DFT results

1. tetragonal NdCuSb2 (space group P4/nmm, No. 129), no spin: r²SCAN+rVV10 density 7.90 g/cm³, states at Fermi level 0.291 per eV per atom
2. rhombohedral Ti2Nb2C3 (space group R-3m, No. 166): r2SCAN meta-GGA density 6.26 g/cm³, cohesive energy 7.17 eV/atom, states at Fermi level 0.314 per eV per atom